Computed values

1. GaInSb<sub>2</sub>(210) surface (space group Pna2<sub>1</sub>): r2SCAN meta-GGA surface energy γ 0.43 J m-2
2. Cu<sub>3</sub>AsO<sub>4</sub>(111) surface (space group I-42m): r2SCAN+rVV10 (remark: perhaps lowered by a distortion) surface energy γ 0.25 J m-2
3. SrCdPF (space group P4/nmm), (102) surface: r2SCAN+rVV10 surface energy γ 0.70 J m-2
4. GaTe(11-20) surface (space group R3m): r2SCAN+rVV10 surface energy γ 0.70 J m-2
5. wurtzite CuI(21-30) surface: r2SCAN meta-GGA surface energy γ 0.14 J m-2
6. PtRbCs<sub>5</sub>Te<sub>2</sub>(011) surface (space group Pm): r2SCAN+rVV10 surface energy γ 0.27 J m-2
7. LiAg3Ta4O12 (space group R3), (10-11) surface: r2SCAN meta-GGA surface energy γ 0.95 J m-2
8. Ca3MgTe4 (space group R-3m), (01-18) surface: r2SCAN+rVV10 surface energy γ 0.43 J m-2
9. Al<sub>2</sub>Y<sub>2</sub>Si<sub>2</sub>As(0001) surface (space group R-3m): r2SCAN+rVV10 surface energy γ 1.06 J m-2
10. Ti<sub>9</sub>O<sub>2</sub>N<sub>8</sub>(2-10) surface (space group P-1): r2SCAN meta-GGA surface energy γ 1.52 J m-2
11. Os<sub>4</sub>Ti<sub>3</sub>Ge(310) surface (space group Im-3m): DFT (PBEsol) surface energy γ 3.25 J m-2
12. RbDyTe2 (space group R-3m), (10-14) surface: r2SCAN meta-GGA surface energy γ 0.28 J m-2